First-principles data

Within PBEsol, Y5Pb2O12 in C2/m is found to have a mean atomic volume of 14.0 Å3/atom.
MgRuIn in Amm2 (-1.2% biaxial strain in the (001) plane) was studied in r2SCAN, where its maximum distance from In to its first-shell neighbors equals 3.539 angstrom and its strain perpendicular to the (001) plane equals 0.872 %.
B7N3P3As in Imm2 (at 8 GPa) was studied in HSE06, where its computed minimum direct band gap equals 1.043 eV.
LaInSeTe in R3m was studied in HSE06, where its bulk modulus B_0 equals 28 GPa.
Within rev-vdW-DF2, HfTaS2Se2 in C2/m (-1.5% biaxial strain in the (100) plane) is found to have a mean atomic volume of 21.4 Å3/atom.
In2CO in R-3m, #166 was studied in MACE-MPA-0 (machine-learned potential), where its Hill shear modulus equals 26.29 GPa, its E_Hill equals 73.27 GPa, its elastic modulus C11 equals 159.8 GPa, its elastic modulus C12 equals 92.51 GPa, its elastic modulus C13 equals 78.77 GPa and its elastic modulus C33 equals 219.6 GPa.
C3H12AlN in R3m, #160 (at a pressure of 2 GPa) was studied in MGGAC, where its computed E_g equals 6.39 eV.
Within r²SCAN+D3(BJ), La4HF3Cl8 in Imm2 (at 1 GPa) is found to have a computed minimum direct band gap of 4.406 eV.
ordered Sr0.75Ca0.25S in P4/mmm, #123 was studied in PET-OMat-S+D3(BJ) (machine-learned potential) (remark: without LO-TO splitting), where its top zone-centre optical mode equals 281 1/cm.
Within PBEsol, aluminium sulfide (Al2S3) in Imm2, #44 is found to have a hole effective mass m_h* harmonically averaged over directions of 1.067 m0.
Within PBEsol, ZrIrCo4 in F-43m is found to have a bulk modulus B_0 of 235 GPa.
Sr4Zr3O10 in I4/mmm (+1% uniaxial strain along [110]) was studied in HSE06, where its computed E_g equals 4.74 eV.
lanthanum yttrium oxide (LaYO3) in P-6m2, #187 (+0.8% equibiaxial strain in (0001)) was studied in HSE06, where its strain perpendicular to the (0001) plane equals -0.217 %.
Within r²SCAN+rVV10, Rh5Hf3 in Pbam, #55 is found to have a density of electronic states g(E) within roughly 0.4 eV on either side of the Fermi level of 0.448 states/eV per atom.
TaZr2S5Te in Cm, #8 (-1% equibiaxial strain in (001)) was studied in rVV10, where its E_strained − E_unstrained equals 1.906 meV/atom and its average in-plane normal stress (+ tensile, − compressive) equals -1.310 GPa.
Cu3Ti in Pm-3m, #221 (using the TiPd3 cell parameters) was studied in r²SCAN+SOC, where its density of electronic states g(E) within roughly 0.2 eV on either side of the Fermi level equals 1.210 states/eV per atom, its maximum local spin moment equals 1.068 μB and its max. abs. orbital moment on a single atom equals 0.009 μB.
Within PBEsol, rock-salt nickel(II) oxide (FM ordering) is found to have a net spin moment of 0.62 μB/atom.
PtSn2HfS8 in P3m1, #156 (+2.4% equibiaxial strain in (0001)) was studied in r²SCAN+rVV10, where its mean atomic volume equals 22.5 Å3/atom.
CuRu2Ti3 in I4/mmm, #139 (I4/mmm site ordering, fraction of unlike pairs = 56%) was studied in r2SCAN, where its mean atomic volume equals 14.4 Å3/atom.
Within r²SCAN+rVV10, TiCaN2 in P3m1, #156 is found to have a hole effective mass m_h* harmonically averaged over directions of 0.711 m0.
ordered Ta0.5Nb0.5Mo in Pmmm, #47 (-2% equibiaxial strain in (010)) was studied in WC, where its density of electronic states g(E) within roughly 0.2 eV on either side of the Fermi level equals 0.663 states/eV per atom and its average Fermi velocity equals 6.910 10⁵ m/s.
RbNCO in R3m, #160 (using the KNCO cell parameters) was studied in PBEsol (remark: without LO-TO splitting), where its top zone-centre optical mode equals 2226 1/cm.
Within rev-vdW-DF2, nickel perrhenate (NiRe2O8) in P-3, #147 (all spins aligned parallel) is found to have a maximum local spin moment of 1.577 μB.
Within LDA, C8H19AlCl2N2 in P21, #4 is found to have an electron effective mass m* of 2.02 m0.